DFT results

Calculations on the initial uptake of tetrakis(dimethylamido)hafnium after the inhibitor N,N-dimethylaniline (100 Pa; a full layer wherever it stays) on bare W(110) versus amorphous HfO2 with 6.7 OH per nm² (precursor at 10 Pa) with transition-state theory on optB88-vdW//r2SCAN+rVV10 (no better than guessing on published processes) (remark: r2SCAN+rVV10 missed its lab check on sticking probabilities; first steps on ideal surfaces, not a film's selectivity; one patch of a glass that a learned potential made; this approach missed its lab check on selectivity; uptake on W(110) is rough) yield a log10 of the W(110)/HfO2 uptake rate ratio at 150 °C of -14.9, a log10 of the W(110)/HfO2 uptake rate ratio at 250 °C of -14.1 and a log10 of the W(110)/HfO2 uptake rate ratio at 350 °C of -13.5.